Within PBEsol, Ru3PdAl4 (Im-3m, No. 229) is found to have a bulk modulus B of 210 GPa.